1. Ga4AlP3As2 (space group R3m), (11-20) surface, 3.9 Å film: r²SCAN electron affinity 3.63 eV
2. Se3Sn2Sr, (010) slab, film thickness ~11 Å, plane indexed on the ordered lattice, Te replacing the outermost Se atoms: HSE electron affinity 3.67 eV
3. PbPo (space group Fm-3m), (110) surface, 13.9 Å film: r2SCAN+rVV10 electron affinity 4.09 eV
4. In2O7Ti2 (space group #12), (110) surface, d_slab = 5.2 Å: r²SCAN electron affinity 4.04 eV
5. HfS (space group #109), (100) surface, d_slab = 11.8 Å: r2SCAN+SOC electron affinity 4.12 eV
6. Au2PRbSe4 (space group #23), (010) surface, d_slab = 16.0 Å: GGA-PBEsol electron affinity 3.72 eV
7. CdHgTe2 (space group #156), (11-20) surface, d_slab = 4.6 Å: HSE03 electron affinity 3.29 eV
8. Ge5S2Se2Te (space group #160), (11-20) surface, d_slab = 3.9 Å: LDA electron affinity 4.00 eV
9. OSZn2 (space group #122), (110) surface, d_slab = 8.7 Å: optB86b-vdW electron affinity 4.44 eV
10. AgCd2GaSe4 (space group #8), (010) surface, d_slab = 4.2 Å: HSE electron affinity 3.53 eV
11. AuCl4K5 (space group #12), (010) surface, d_slab = 6.7 Å: HSE electron affinity 1.36 eV
12. MgLa2MnO6 (space group R-3), (11-20) surface, 5.5 Å film: GGA-PBEsol electron affinity 4.37 eV
13. CaV3O8 (space group C2/m), (110) surface, 9.3 Å film: GGA-PBEsol electron affinity 4.70 eV
14. C4Mo2SiTi (space group #156), (11-20) surface, d_slab = 8.3 Å: LDA electron affinity 4.42 eV
15. Br2NbSe2 (space group #12), nanosheet, 1 monolayer: r2SCAN+D3(BJ) electron affinity 4.12 eV
16. Cs2MgI4 (space group I4/mmm), (100) surface, 8.7 Å film: PBEsol+D3 electron affinity 2.43 eV